GaCrMoTe4 in P3; r2SCAN+rVV10 (remark: the magnetic order is undecided); maximum local magnetic moment: 3.88 μB; magnetization: 0.25 T; magnitude of the spin polarisation of the Fermi-level density of states: 83 %; E(lowest non-FM order) − E(FM): 0.0 meV per magnetic atom
HfTiMnNiSi2 in P2_1/m; PBEsol+DMFT at 600 K with a fixed double counting; magnetic-ion character at the poorer band edge in DMFT, set to 0 if gapless or if a wide band determines the gap: 0.00 %
KOsBeH7 in P-1; DFT (r2SCAN); formation energy from the elements: -0.24 eV/atom
PbGeF6 in R-3; hybrid DFT (HSE06); calculated minimum direct band gap: 6.95 eV